First-principles data

pristine Mo(110), band of the symmetric Mo-O stretch of O bonded to C and two Mo (mixed with the skeletal bend at O bonded to C and two Mo; one mode per cell) at the reacting site after the step OMe* → H2C=O* + H* (earlier: OMe is adsorbed alone), 1.1 nm² cell
functional: PBEsol
remark: the product may have lower forms
mean internuclear distance r of the bonds taking part in the stretch: 2.089 Å

reaction W(C6H6)* + O* → W(cyclo[CCHCHCHCHCH])* + OH* on W(110)
functional: RPBE//rev-vdW-DF2
remark: an adsorbate's ring lies on the surface, and has nearly left its metal; the barrier may be far too high, as the path may not begin at the reactant's lowest pose
activation energy relative to the separately adsorbed reactants: 1.51 eV

α-cristobalite SiO2(101) slab bearing 4.9 single silanols (≡Si-OH) per square nanometer of surface, band of the antisymmetric Mo-C stretch of C bonded to Mo and O (mixed with the skeletal bend at C bonded to Mo and O; skeletal bend at Mo bonded to five C and O; 3 modes per cell) at the reacting site after the step Mo(CO)6 → Mo(CO)5* + CO, 1.6 nm² cell
functional: PBEsol
remark: such values missed their lab check in r2SCAN+rVV10; the product may have lower forms; less sure, as it couples to atoms that were held
intensity-weighted mean harmonic frequency: 383 cm-1

the gas-phase ion-pair formation e⁻ + Me2S → SMe⁺ (rearranged) + CH3⁻ + e⁻, parent molecule: dimethyl sulfide
functional: CCSD(T)//ωB97X-D3(BJ)
remark: not checked against measurements
0 K thermochemical threshold energy: 10.89 eV

reaction AlH(Cp)* → Al(Cp)* + H* on Al-terminated Ni2Al3(10-11)
functional: harmonic transition-state theory on RPBE//rev-vdW-DF2
decadic logarithm of the forward rate coefficient in s⁻¹ at 200 °C: 13.0
decadic logarithm of the forward rate coefficient in s⁻¹ at 300 °C: 13.1
decadic logarithm of the forward rate coefficient in s⁻¹ at 400 °C: 13.1
common logarithm of the rate constant of the back reaction in s⁻¹ per site, at 300 °C and unit coverages: 6.4

In-Ga-Zn oxide (amorphous, 3:2:1 metal atomic ratio), O atom (bonded to 1 In, 1 Ga and 1 Zn; 2.97 Å from the defect) at an O vacancy (charge 0; the missing O was bonded to 2 In, 1 Ga and 1 Zn; nearest metals Zn at 1.5 Å, Ga at 1.7 Å, In at 2.2 Å, In at 2.7 Å and In at 3.2 Å)
functional: LAK on r2SCAN geometries
remark: such values missed their lab check; a learned potential made the glass
C_Q(¹⁷O): 3.34 MHz

diamond-cubic germanium, Bi_Ge-P_Ge complex, at the measured lattice, charge +1, spin 1/2, about Cs symmetry, nucleus: Bi with 3 Ge at 2.70 Å and 1 P at 2.76 Å, part of the defect, 2.76 Å from the atom with the most spin
functional: HSE06
remark: this charge is never the stable one; the isotropic part lacks core polarization
²⁰⁹Bi isotropic hyperfine coupling constant A_iso: 7417 MHz
anisotropic ²⁰⁹Bi hyperfine constant b (A∥ = a + 2b): 99.4 MHz

diffusion of the interstitial C along the coincidence interface of Al3Sc(111) with two sheets of graphene, matched at 3:16 surface cells, rotated by 30°, graphene strained by 1.8% and 1.8%
functional: r2SCAN+rVV10
remark: the same calculation in r2SCAN missed its lab check; an idealized interface
diffusion barrier along [10-1]: 1.42 eV
diffusion barrier along [-12-1]: 1.42 eV
lowest-direction migration energy relative to bulk: -0.54 eV
migration barrier in the easiest direction minus the bulk's, plus the segregation energy: -1.18 eV

cubic platinum dialuminide (space group Fm-3m, No. 225), Cl bound to the Pt vacancy, Cl next to 8 Al
functional: PBEsol on rescaled r2SCAN geometries
remark: not checked against measurements; the lowest interstitial has a host atom off its site, which may take a high barrier to reach; in the undisturbed crystal it would dissolve less, bind to vacancies much more strongly and perhaps move faster
vacancy trapping energy of interstitial chlorine neglecting zero-point energy (positive when trapping is favorable): 1.91 eV
E_b(Cl–vacancy) for interstitial Cl (positive = bound, incl. r²SCAN ZPE): 1.91 eV

the gas-phase protolysis CrO2Cl2 + (CH3)3CNH2 → CrO2((CH3)3CNH)Cl + HCl
functional: PBE0-D3(BJ)//ωB97X-D3(BJ)
remark: the same calculation in ωB97M-V missed its lab check on transition metals' reaction enthalpies
heat of reaction ΔH at 298 K: -12.2 kJ/mol

orthorhombic rhodium silicide (space group Pnma, No. 62), Ti diffusion via vacancies, on Rh's site, paired with a vacancy of Rh, axes b < a < c
functional: optB86b-vdW on r2SCAN geometries
remark: the same calculation in r2SCAN missed its lab check; an upper bound
diffusion activation energy at constant vacancy concentration: 2.66 eV

P on Si's site with added H near the interface of SiO2 on the polar faces of 4H-SiC, 0.8 Å into the 4H-SiC from interface 1, the Si face, (0001), of 4H-SiC against SiO2
functional: HSE06
remark: one site in one model; not checked against measurements
hydrogen binding energy (positive when bound, relative to the free atom) for a charge-conserving reaction at q = +1: 2.35 eV
hydrogen binding energy referenced to the isolated atom (ε_F = E_VBM of 4H-SiC, positive if favorable): 3.28 eV
energy released on binding a free H atom with the Fermi level in the middle of the 4H-SiC band gap: 2.35 eV

H substituted for one Ti atom 2.2 Å below the TiN(100) surface, H sits at the side of the vacancy, whose formation is included
functional: RPBE on rescaled rev-vdW-DF2 geometries
remark: the same calculation in rev-vdW-DF2 missed its lab check on pure metals
H-for-Ti substitution energy vs. ½ H2(g) and bulk Ti: 2.87 eV

third transition state in the aqueous cleavage of the Ti-O bond of Ti(OH)3-OTi(OH)3 (a cluster model of TiO2) by HO2⁻ (keeping its O-O bond), 3 further explicit waters, etchant at 1 mol/L, a path on which the metal first binds the new group; at this point: H transfer
functional: B3LYP-D4/C-PCM
Ti–O distance to the leaving group: 1.762 Å
absolute value of the imaginary frequency: 589 cm-1

In-Zn-O in the amorphous phase (In:Zn at. ratio 1:2), O atom (bonded to 2 In and 1 Zn; to 2 In and 2 Zn without the defect; 3.92 Å from the defect) at an O vacancy holding one H (charge +1; as H on metal; the missing O was bonded to 2 In and 1 Zn; nearest metals Zn at 1.8 Å, In at 2.0 Å, In at 2.3 Å, In at 3.2 Å and Zn at 3.5 Å)
functional: r²SCAN
remark: not checked against measurements; a learned potential made the glass; without the cell's charged background, about 0.2 eV higher per unit of positive charge; with the core hole its sign may differ
O 1s BE shift (initial state only) vs. mean O BE of the defect-free film: 0.10 eV
ΔE_B(O 1s, initial state) with respect to the same site in the defect-free cell: 0.00 eV

pristine Pt(111) surface, reaction AlMe3 → AlMe2* + Me* (dissociative adsorption), 1.07 nm² cell
functional: rev-vdW-DF2//r2SCAN+rVV10
remark: r2SCAN+rVV10 missed its lab check on barriers; a higher saddle may lie on the way; its electronic state is in doubt; other bonds change too; the saddle covers only a later part of the step
E_a from the start of the path: 0.04 eV
ΔE‡ measured from the infinitely separated reactants: -2.54 eV

gas-phase abstraction reaction of O atoms with SiH3N(CH3)2 to give SiH3N(CH2)(CH3) and OH
functional: transition-state theory with Eckart tunneling on r2SCAN-D4//ωB97X-D3(BJ)
log₁₀ of the rate coefficient in cm³ molecule⁻¹ s⁻¹ at 100 °C in the high-pressure limit: -9.2
log₁₀ of the rate coefficient in cm³ molecule⁻¹ s⁻¹ at 200 °C in the high-pressure limit: -9.2
log₁₀ of the rate coefficient in cm³ molecule⁻¹ s⁻¹ at 300 °C in the high-pressure limit: -9.1
log₁₀ of the rate coefficient in cm³ molecule⁻¹ s⁻¹ at 400 °C in the high-pressure limit: -9.1

the reaction Ti(N(CH3)2)2Cl2* → Ti(N(CH3)2)2Cl* + Cl* on Si/Ti-terminated C54-TiSi2(131) (axes a < b < c)
functional: RPBE//rev-vdW-DF2
remark: the saddle has no imaginary mode on a rigid slab; it probably has a faster way to split
E_TS − E_IS, with the adsorbed reactant as initial state: 0.33 eV
transition-state energy relative to the gas-phase reactant: -0.58 eV

single Fe adatom on suspended graphene with a tetravacancy made by removing one C atom and its three neighbours, each of its 6 edge atoms terminated by one H
functional: r2SCAN+rVV10
remark: not checked against measurements; leaving the opening costs more
penetration barrier through the sheet from the landing site: 0.68 eV

clean (110) face of AlSb, reaction Al(CH3)3(g) → Al(CH3)2* + CH3* (dissociative adsorption; Al(CH3)2 goes to the Sb atom and CH3 to the Al atom) at two bonded surface atoms (bare Al and bare Sb), 1.61 nm² cell
functional: r2SCAN+rVV10
zero-point correction to E_a from the adsorbed state: -0.02 eV
zero-point correction to E_TS, with the separated reactants as the zero of energy: 0.05 eV
ZPE(adsorbed state before reaction) − ZPE(separated reactants): 0.07 eV
zero-point energy correction to the reaction energy from the separated reactants to the product: 0.05 eV

unsupported 6-cation-layer HfO2 (101) slab cleaved from the tetragonal P42/nmc phase, indexed on a 3.6 × 3.6 × 5.2 Å cell, with 2 H2O taken up on each face, doped with 1 Al for Hf and 1 interstitial H per 45 Å² cell, dopants in the outermost cation layer at the face with the lower vacuum level before doping
functional: PBEsol on r2SCAN+rVV10 geometries
remark: not checked against measurements; the doped film is only metastable; sensitive to the arrangement of H
vacuum-level offset relative to its undoped value (high-E_vac face minus low-E_vac face, labelled prior to doping): 0.28 eV

Ni_6 cluster on the clean wurtzite ZnO(10-10) surface, unreacted with the surface
functional: PBEsol
remark: the same calculation in r2SCAN+rVV10 missed its lab check
relative energy of the upright or heaped isomer with respect to the flat-lying isomer: -0.18 eV

Si4O5N2 on (001)-oriented Si, Si atom (bonded to 1 F at 1.60 Å and 3 Si at 2.32 to 2.34 Å; bonded to the added F; 1.1 Å into the Si from the interface) at a Si dangling bond (backed by three Si, a model of the Pb1 centre) with added F (charge 0; 0.4 Å into the Si from the interface) in a stack
functional: HSE06 ΔSCF
remark: atoms' shifts narrowly missed their lab check; one small model of the interface; the frozen core made Si's shifts 12% too large in test molecules
Si 2p XPS chemical shift from the mean binding energy inside the defect-free silicon: 0.97 eV

ZrSiO4 (space group I41/amd), N on O's site next to Y on Zr's site, charge 0, spin 1, about Cs symmetry, nucleus: O with 1 Si at 1.58 Å, 1 Zr at 2.16 Å and 1 Y at 2.38 Å, 2.61 Å from the atom with the most spin
functional: HSE06
net p-electron spin within the atom's projector augmented-wave sphere: 0.038 electrons

SiHCl3* → SiHCl2* + Cl* on I-precovered, Si-terminated tetragonal MoSi2(112) (5.6 I/nm²), 1.24 nm² cell
functional: rev-vdW-DF2
remark: this method missed its lab check on clean surfaces' barriers; the surface itself rearranges; the layer rearranges into a higher form than its reference, and a lower one may exist; the barrier may be too high, as the path starts above the reactants' lowest state; the search may have missed a lower arrangement of the layer
E_a,rev (from separately adsorbed products): 1.24 eV

interstitial O near the interface of HfO2 on Si(001), 7.8 Å into the Si from interface 2, the lower (001) face of Si against HfO2, bonded to 2 Si at charge 0
functional: TASK
remark: one site in one model; shallow levels aren't counted
thermodynamically stable charge state across the entire band gap of Si: 0.00 e

In-Ga-O in the amorphous phase (In:Ga at. ratio 1:2), O atom (bonded to 3 In and 1 Ga; 3.20 Å from the defect) at interstitial H (charge +1; as a hydroxyl; nearest metals In at 2.5 Å, In at 2.5 Å, In at 2.7 Å, Ga at 2.7 Å and Ga at 2.7 Å)
functional: r²SCAN
remark: such values missed their lab check; a learned potential made the glass
C_Q(¹⁷O): -1.71 MHz
quadrupolar asymmetry: 0.71

amine-functionalized monoclinic HfO2(001) (3.8 bridging NH2 per nm², 3.8 bridging OH per nm²), band of the wag of NH2 bonded to two Hf (2 modes per cell) at the reacting site after the step N-H* + HfCl4 → N-HfCl3* + HCl, 1.1 nm² cell
functional: rev-vdW-DF2
remark: not checked against measurements; the product may have lower forms
IR intensity per cell from the dynamic dipole normal to the surface: 11 km/mol

(10-10) surface of GaN with one NH2 group bonded to each outermost gallium and one hydrogen atom to each outermost nitrogen, band of the antisymmetric N-H stretch of weakly hydrogen-bonded NH2 bonded to Ga (2 modes per cell) at the reacting site before the step N-H* + SiMe3(NMe2) → N-SiMe3* + HNMe2, 1.0 nm² cell
functional: rev-vdW-DF2
intensity-weighted mean harmonic frequency: 3406 cm-1

Ir(Me-amd) adsorbed on Si-terminated IrSi(011) (axes b < a < c) precovered with 15.3 Si per nm², 1.57 nm² cell, Me-amd: N,N'-dimethylacetamidinate
functional: r2SCAN+rVV10//rev-vdW-DF2
remark: the same calculation in rev-vdW-DF2 missed its lab check on clean surfaces; the surface itself rearranges; the layer rearranges into a higher form than its reference, and a lower one may exist; the layer is metastable
E_form using solid Ir and CH4, NH3 and H2 gases as references: 1.95 eV
change in adsorbate binding energy from the clean surface (positive = weakened, negative = strengthened): -1.72 eV

hexagonal lanthanum oxide (space group P-3m1, No. 164), Ge_La-Si_La complex, charge -1, spin 1/2, about C1 symmetry, nucleus: Si with 4 O at 1.62 to 1.68 Å and 1 La at 3.22 Å, part of the defect, 4.25 Å from the atom with the most spin
functional: HSE06
remark: this charge is never the stable one
spin-up minus spin-down electron count in the atom's Voronoi cell: 0.002 electrons
s-orbital spin population in the atom's PAW sphere: 0.001 electrons
net p-electron spin within the atom's projector augmented-wave sphere: 0.001 electrons

In-Ga-Zn oxide (amorphous, 2:1:3 metal atomic ratio), O atom (bonded to 2 In and 2 Zn; 2.95 Å from the defect) at an O vacancy holding two H (charge 0; as two H on metals; the missing O was bonded to 1 Ga and 3 Zn; nearest metals Zn at 1.9 Å, Zn at 2.0 Å, Zn at 2.5 Å, Ga at 3.2 Å and Zn at 3.3 Å)
functional: HSE06 on r2SCAN geometries
remark: such values missed their lab check; a learned potential made the glass
C_Q(¹⁷O): 2.34 MHz